Simulation summary

A substitutionally disordered alloy of Zn0.625Be0.375SiN2 in Pna21 was studied in r2SCAN meta-GGA, where its E_mix equals 41.3 meV atom⁻¹, its interaction parameter of mixing Ω_mix equals 0.705 eV per shared site, its mass per unit volume equals 4.35 g/cm3 and its departure of the cell volume from Vegard's law (positive if larger) equals 0.6 %.

A pair made of the C self-interstitial and a substitutional Sn dopant (C_i–Sn_C) in cubic diamond (carbon) was studied in r2SCAN meta-GGA (remark: Sn_C–C_i(+2) may not be converged; Sn_C–C_i(+1) may not be converged; at or just beyond a band edge in HSE06), where its ε(2+/+) − E_v equals -0.44 eV.

Cd2GeCl6 in P-31m was studied in HSE06 hybrid DFT, where its calculated monolayer bandgap E_g equals 4.63 eV.

Within r2SCAN meta-GGA, ordered HgSn0.5Si0.5P2(101) in I-4 (outermost layer a half-occupied layer of P, subsurface Hg, P and Sn and, on the other side, outermost layer a half-occupied layer of P, subsurface Hg) is found to have a mean specific surface energy of 0.65 J/m^2 and a mean direction-averaged surface stress (tensile positive) of 0.9 N/m.